DFT results

At the r2SCAN+U level, Sr3Fe2Si3O12 (Ia-3d) shows a bulk modulus of 149 GPa.

At the DFT (r2SCAN) level, Ti₂ScN₃ (I4/mmm) shows a bulk modulus of 261 GPa.

According to r2SCAN+rVV10, Mn₅HgTl₂Rb₂Te₈ (P2₁2₁2) has a bulk modulus of 23 GPa.

According to DFT (PBEsol), La2NiIrB2 (P21) has a bulk modulus of 109 GPa.